First-principles data

| formula | symmetry | case | method | remark | result |
|---|---|---|---|---|---|
| hydroxylated (101) face of α-cristobalite (SiO2) bearing 4.9 Q³ silanols per nm² | - | etch step (*O)3Si(SH) + H2O(g) → (*O)3Si(OH) + H2S(g) (H2O replacing SH), A_cell = 1.63 nm² | HSE06-D3(BJ)//r²SCAN+rVV10 | r2SCAN+rVV10 missed its lab check on barriers; a higher saddle may lie on the way | activation barrier (from the adsorbed state) 1.42 eV; transition-state energy (relative to the separated reactants) 0.69 eV; reverse barrier (from the adsorbed products) 1.45 eV |
| orthorhombic Hf-Ga compound HfGa | Pbcm | r2SCAN-relaxed structure, c < b < a | GGA-PBEsol | - | product ρλ of resistivity and mean free path (constant mean free path, along a) 66.4 ×10⁻¹⁶ Ω m²; product ρλ of resistivity and mean free path (constant mean free path, along b) 32.9 ×10⁻¹⁶ Ω m²; product ρλ of resistivity and mean free path (constant mean free path, along c) 17.0 ×10⁻¹⁶ Ω m²; product ρλ of resistivity and mean free path (constant mean free path, from the conductivity's mean over directions) 28.7 ×10⁻¹⁶ Ω m² |
| pristine am-InGaZnO4 surface | - | F atom (bonded to W; one of 4 alike) of intact adsorbed WF6, adsorbed at an areal density of 0.86/nm² | PBEsol ΔSCF on r²SCAN+rVV10 geometries | not checked against measurements; one small patch, and a learned potential made the glass; partly dissociated, with a bond stretched by over 18%; a bond of the surface opens; less sure, as electrons probably drifted into a level that the hole pulls down | core-level F 1s binding-energy shift (relative to F bonded to W in gaseous WF6) -2.01 eV |
| interstitial C at the asymmetric 104° grain boundary (2 -3 5)/(-1 0 -1) in MnP-type NiSi | - | site ranked 18 of 147 from the most stable by a learned potential, 0.79 solute atoms per nm² | r²SCAN | not checked against measurements; may depend on the cell's size | segregation energy from its most stable site in bulk NiSi (negative if bound) -0.91 eV |